Simulation summary

strontium sulfite (0 1 0) surface (space group P21/m, monoclinic), 13.1 Å thick | PBEsol | CBM depth below vacuum 2.0 eV
HfZrS3Se (space group Cm), sheet, 2 layers | HSE06@PBE | CBM depth below vacuum 4.8 eV
Y2SSe2 (11-20) surface (space group P-6m2, hexagonal), 6.6 Å thick | PBE | CBM depth below vacuum 3.4 eV
WSeTe (space group P63mc, hexagonal), 2D sheet, layer count 2 | r2SCAN+D3(BJ) (remark: doubtful) | CBM depth below vacuum 4.7 eV
theta-Al2O3 (space group C2/m), (100) surface, 11.6 Å film | LDA | CBM depth below vacuum 3.1 eV; vs experiment: Al2O3 (amorphous): electron affinity 3 eV
CdCl2-type CoCl2 (space group R-3m), sheet, 1 layer | r2SCAN+rVV10 | CBM depth below vacuum 5.3 eV
InGaAlP3 (space group P3m1), (11-20) surface, 7.9 Å film | PBE+D3 | CBM depth below vacuum 4.1 eV
BiSbTe3, 2D sheet | PBEsol | CBM depth below vacuum 4.4 eV